Calculations on PtAuBi6 (C2/m) with AM05 yield a DOS near E$_F$ (about ±0.4 eV) of 0.492 states/eV per atom. Calculations on a neutral Pt vacancy (V$_{Pt}$) (next to 2 Cr, 2 Hf and 8 Pt) in tetragonal Pt$_6$CrHf (P4/mmm) (32-atom simulation cell) with r2SCAN yield a DOS near E$_F$ (about ±0.4 eV) of 0.783 states/eV per atom, a near-E$_F$ spin polarization of 42.07 %, a net magnetic moment of the simulation cell (spin only) of 12.65 μ_B and a maximum site-projected spin moment of 3.467 μ_B. Calculations on O-site Cl (Cl$_{O}$) (next to 1 Hf and 2 Nb) in orthorhombic VNb$_2$HfO$_8$ (Cmmm) (1 in every 16 substituted) with PBEsol yield a DOS near E$_F$ (about ±0.4 eV) of 0.331 states/eV per atom, a near-E$_F$ spin polarization of 81.88 %, a net magnetic moment of the simulation cell (spin only) of 5 μ_B and a maximum site-projected spin moment of 1.666 μ_B. Calculations on vanadium-site Pb (Pb$_{V}$) (14-fold site) in orthorhombic ordered Ta$_{1.5}$Nb$_{0.5}$V$_3$Si$_3$ (Amm2) (dopant: Pb, 16.7%) with LDA yield a DOS near E$_F$ (about ±0.4 eV) of 0.744 states/eV per atom.